Computed values

stack of α-In2Se3-type In2S3 (fourfold side up), α-In2Se3-type In2S3 (fourfold side down) and α-In2Se3-type In2S3 (fourfold side down) (bottom to top) in AcBbA BcCaB CaAbC stacking, sites lettered from the bottom, anions in capitals by r2SCAN+rVV10 (remark: not checked against measurements) => a (fixed at the monolayer value) 3.868 Å, magnitude of the electrostatic potential step across a lone α-In2Se3-type In2S3 layer on this lattice 1.64 V
transition state of the gas-phase reaction Ru(C6H6) + Si(OH)(NH2)3 → RuH(OSi(NH2)3)(C6H6), singlet path; second reactant: a molecular model of a silanol on nitride; surface modeled: silicon nitride by ωB97X-D3(BJ) (remark: another of the model's groups binds in the highest saddle, which may lie too low) => imaginary-mode wavenumber (magnitude) 1150 cm-1, Ru–N distance for the extra bond between the two reactants 2.19 Å, Mayer bond order for the additional inter-reactant Ru-N bond 0.42, sum of Hirshfeld charges on the atoms of the first reactant 0.06 e
F_O in a-Ga2O3, at an O site originally bonded to Ga at 1.83 Å, Ga at 1.90 Å, Ga at 1.93 Å, Fermi level at the conduction band minimum, against ½F2 and ½O2 by DD-PBE0 (remark: a learned potential made the glass; not checked against measurements; one site in one model) => E_form, charge state +1 1.14 eV
aqueous conversion of [MoO2(H3SiO4)2(H2O)2] (distorted octahedral, singlet, ligand bound by 2 O, protonated at O ×6) to [MoO2(H3SiO4)2(H2O)] (trigonal bipyramidal, singlet, ligand bound by 2 O, protonated at O ×6), balanced by liquid water; ligand, in any protonation state: silicate by PBE0-D3(BJ)/SMD//B3LYP-D4 with no outer waters (remark: not checked against measurements) => ΔG° at 25 °C -5.0 kJ/mol
gas-phase reaction Zn(C2H5)Br → ZnBr + C2H5 by a collision-limit estimate on r2SCAN-D4//PBE0-D3(BJ) with Lindemann falloff (remark: not checked against measurements) => common logarithm of an upper bound to k in s⁻¹ at 300 °C, N2 bath gas at 100 Pa -6.3
gas-phase dissociation ZnCpCl → ZnCl + Cp by PBE0-D3(BJ)//ωB97X-D3(BJ) (remark: not checked against measurements) => bond dissociation energy at 0 K 2.81 eV
a-SiO2 slab with 4.1 surface OH per nm², reaction [C4H9O3P]H* + Hf(MeCp)2Me(OMe) → [C4H9O3P]Hf(MeCp)2(OMe)* + CH4 (Hf(MeCp)2Me(OMe) = methoxo(methyl)bis(methylcyclopentadienyl)hafnium) at a full inhibitor layer of butylphosphonic acid (bound by BuPO3H2 + OH* → PC4H10O3* + H2O; 3.4 per nm²), less one molecule per cell,, 1.45 nm² cell by r2SCAN+rVV10 (remark: not checked against measurements; one patch of a glass that a learned potential made; the slab has a lower form) => ΔE_rxn (separated reactants → adsorbed products) -2.24 eV, ΔE_rxn (separated reactants → separated products) -2.02 eV
amorphous In-Zn-O with In:Zn = 1:2, O atom (bonded to 1 In and 2 Zn at 1.90 to 2.04 Å), defect-free, quenched sample 2 by r²SCAN (remark: such values missed their lab check; a learned potential made the glass; the sign means little, as η is near 1) => ¹⁷O quadrupolar coupling constant C_Q 4.78 MHz, asymmetry ηQ of the quadrupole coupling tensor 0.97
gaseous Ti(OMe)⁺, triplet, cation of: methoxotitanium by PBE0-D3(BJ)//ωB97X-D3(BJ) (remark: the singlet is spin-contaminated, so the true gap is probably about twice this) => relative electronic energy of the singlet (triplet = 0) 0.42 eV
H/Si(110) (H-capped everywhere but the reacting site), band of the umbrella of CH3 bonded to Si (one mode per cell) at the reacting site after the step SiH3CH3(g) → SiH2CH3* + H* (at two bonded surface atoms (bare Si and bare Si)), 1.3 nm² cell by GGA-PBEsol (remark: the product may have lower forms) => harmonic vibrational frequency 1205 cm-1
the reaction Ta(N(CH3)2)(NH3)* → Ta(NH3)* + N(CH3)2* on N-terminated ε-TaN(10-11) by RPBE//rev-vdW-DF2 (remark: this method puts whole depositions too far uphill) => reaction energy with each species adsorbed separately 0.18 eV
zinc-blende SiGe, germanium-site boron paired with a missing silicon atom, an ordered alloy, charge 0, spin 1/2, about Cs symmetry, nucleus: Ge with 3 Si at 2.41 to 2.48 Å, 3.69 Å from the atom with the most spin, mean of 2 alike by r2SCAN on HSE06 geometries => Voronoi atomic spin population ρ 0.045 electrons
wurtzite-type GaN with zinc substituted on 16.7% and silicon on 16.7% of the cation sites, (0001) film at +2% biaxial strain, one quasi-random Ga32Zn8Si8N48 cell by GGA-PBEsol (remark: not checked against measurements) => basal-plane static dielectric constant at fixed strain 11.43, low-frequency dielectric constant for E ∥ c, clamped cell 11.86
otherwise clean AlN(11-20), reaction NH2* → NH* + H* (decomposition of an adsorbed fragment; the group's H moves to a surface N atom that is three or more bonds from its site, and its N atom bonds to a surface Al atom that is two bonds from its site) at two bonded surface atoms (Al-NH2 and N-H), 1.07 nm² cell by r2SCAN+rVV10 (remark: not checked against measurements) => reaction energy 1.61 eV
Si40C44H60 model of a-SiC:H at 42 at% H, reaction Si-C + H2 → Si-H + H-C of one molecule with one Si-C bond, at one 2.1 Å bond picked for a low product, with the attacked Si bonded to 4 C, and the leaving C to 4 Si at angles of 98°, 109° and 128° to the bond by r2SCAN+rVV10 (remark: not checked against measurements; the glass is a bond-switching model) => encounter complex energy relative to the infinitely separated molecule and glass 0.92 eV
Rh(CH3)Cl2/Rh(111) by rev-vdW-DF2 => shortest Rh(adsorbate)–Rh(surface) bond length 2.48 Å, minimum adsorbate–surface Cl–Rh distance 2.45 Å, d_Rh–C of the adsorbed species 2.05 Å, d_C–H of the adsorbed species 1.10 Å, d_Rh–Cl of the adsorbed species 2.33 Å
XeF2 on Mo(110) precovered with 0.5 ML O in threefold hollow sites, (2×1) cell, coverage 0.89 per nm², reacted: split into Xe (unbound) and 2 × F (on Mo), 2 Xe-F bonds opened by rev-vdW-DF2 => shortest F-Mo bond length between adsorbate and surface 2.11 Å
amorphous multicomponent oxide with In, Ga and Zn cations in a mole ratio of 1:2:1, O atom (bonded to 1 In, 1 Ga and 2 Zn; 3.87 Å from the defect) at an O vacancy (charge 0; the missing O was bonded to 1 In, 1 Ga and 1 Zn; nearest metals Ga at 1.6 Å, Zn at 1.8 Å, In at 2.0 Å, Zn at 3.4 Å and Ga at 3.5 Å) by r²SCAN (remark: not checked against measurements; a learned potential made the glass; with the core hole its sign may differ) => initial-state O 1s core-level binding energy shift relative to the O average in the defect-free film 0.19 eV, initial-state contribution to the O 1s binding energy shift, referenced to the same atom with no defect present -0.02 eV
Ba-doped tetragonal (P42/nmc) Hf0.5Zr0.5O2 with Ba on 6.25% of cation sites and compensating vacancies on 3.12% of O sites, stress-free, one quasi-random Hf15Zr15Ba2O62 cell by r2SCAN+rVV10 (remark: the tetragonal cell is distorted, and is tetragonal only on average) => Q_Bader(Ba), mean 1.54 e, Q_Bader(Hf), mean 2.72 e, Q_Bader(Zr), mean 2.69 e, Q_Bader(O), mean -1.36 e
fivefold site on the (100) surface of ScF3, reaction Sc* + 3 F* + 3 Sn(acac)2(g) → Sc vacancy + Sc(acac)3(g) + 3 SnF(acac)(g) at a top Sc atom (originally bonded to 5 F), 1.62 nm² cell by rev-vdW-DF2//r2SCAN+rVV10 (remark: r2SCAN+rVV10 missed its lab check on which materials etch; the vacancy's form may be peculiar to r2SCAN+rVV10) => ΔE_overall per atom removed 3.28 eV
wurtzite zinc monoxide, zinc-site titanium, charge +2, no free-carrier scattering, 1e20 defects/cm³ by PBEsol (partly with r2SCAN force constants) + T-matrix and Boltzmann transport (remark: the same calculation in r2SCAN missed its lab check on dopants that give free carriers; the defect's scattering is probably a little low) => 300 K lattice thermal conductivity k⊥c 35.2 W m⁻¹ K⁻¹, κph(300 K) along c 37.1 W m⁻¹ K⁻¹
Li+Ga co-substituted rocksalt ZnO (cation-site fractions: 4.17% Li, 4.17% Ga), stress-free, one quasi-random Zn44Li2Ga2O48 cell by GGA-PBEsol (remark: the same calculation in r2SCAN+rVV10 missed its lab check) => relative energy (wurtzite phase = 0) 200.0 meV per formula unit
gas-phase reaction CF2CCHC(CF2)OH → CF2CCC(CF2)OH + H by r2SCAN-D4//PBE0-D3(BJ) (remark: not checked against measurements) => reaction enthalpy at 298 K 356.9 kJ/mol
a-InGaZnO4 model prepared by cooling at 270 K/ps, O atom (bonded to 1 In and 2 Ga at 1.80 to 2.05 Å), defect-free, quenched sample 4 by r2SCAN with semicore states (remark: such values missed their lab check; a learned potential made the glass) => ¹⁷O quadrupolar coupling constant C_Q 4.49 MHz
pristine CoSi2(111) terminated by a complete Si–Co–Si triple layer, O atom (in C4CoO4; bonded to C; O-C 1.18 Å) of reacted Co2(CO)8 (split into 2 × C4CoO4 (on Co and Si)), coverage 0.91 per nm² by r2SCAN on r2SCAN+rVV10 geometries (remark: other products may be lower) => ground-state partial charge on O from Bader analysis -1.17 e, final-state partial charge on O from Bader analysis, including the charge of the core hole -0.76 e, adsorbate Bader electron gain in the core-hole state (overstates charge transfer) 0.91
the gas-phase dissociative ionization e⁻ + tBuOH → CH3C(CH2)(CH3)OH⁺ (rearranged) + H + 2 e⁻, parent molecule: tert-butanol by ωB97M-V//ωB97X-D3(BJ) => reaction threshold energy from thermochemistry at 0 K 10.09 eV
reaction Ni(cyclo[CCHCHCHCH])* → Ni* + cyclo[CCHCHCHCH]* on Ni/Si-terminated NiSi(111) by harmonic transition-state theory on RPBE//rev-vdW-DF2 (remark: the saddle is mainly another motion than the bond's breaking) => log10 k_fwd (s⁻¹) at 200 °C 3.4, log10 k_fwd (s⁻¹) at 300 °C 5.1, log10 k_fwd (s⁻¹) at 400 °C 6.3, 300 °C reverse rate constant per site at unit coverages, log10(k/s⁻¹) 6.2
Gd-doped antipolar orthorhombic Pbca Hf0.5Zr0.5O2 with 6.25% Gd on the cation sites and 1.56% charge-compensating O vacancies on the O sites, clamped to the polar phase's (111) plane at +2% biaxial strain, in its own lowest orientation, one quasi-random Hf15Zr15Gd2O63 cell by GGA-PBEsol (remark: not checked against measurements) => minimum pseudocubic lattice parameter 5.077 Å, intermediate pseudocubic lattice parameter 5.126 Å, length of the longest pseudocubic cell edge 5.285 Å
dissociation of BeCl⁺ in vacuum into a neutral beryllium atom and a singly charged chlorine cation by ωB97M-V//ωB97X-D3(BJ) (remark: not checked against measurements) => E_diss at 0 K 8.34 eV
elementary step cyclo[C(C(CH2)(CH3))CH(O)CHC(CH2)CHCH]* + O* -> cyclo[C(C(CH2)2)CH(O)CHC(CH2)CHCH]* + OH* on the Ru(0001) surface by r2SCAN+rVV10//rev-vdW-DF2 (remark: the same calculation in rev-vdW-DF2 missed its lab check) => energy barrier measured from the isolated adsorbed reactants 1.28 eV
adsorbate-free Ru(0001) against model SiOCH (methylated a-SiO2, 2.8 Si-bound CH3 and 1.4 OH per square nanometre), initial uptake of RuO4 after the inhibitor C6H6 (100 Pa; a layer with a one-molecule gap in each cell wherever it stays), precursor at 10 Pa by transition-state theory on optB88-vdW//r2SCAN+rVV10 (no better than guessing on published processes) (remark: r2SCAN+rVV10 missed its lab check on sticking probabilities; first steps on ideal surfaces, not a film's selectivity; one patch of a glass that a learned potential made; the slab may have a lower form; this approach missed its lab check on selectivity; uptake on Ru(0001) may be too high; uptake on SiOCH may be too low) => log10 of the uptake rate ratio of Ru(0001) to SiOCH at 150 °C 12.0
gas-phase dissociation HfEt(NMe2) → Hf(NMe2) + C2H5 by PBE0-D3(BJ)//ωB97X-D3(BJ) (remark: not checked against measurements; the spin-orbit correction may lower a closed shell slightly too much) => bond dissociation energy at 0 K 2.72 eV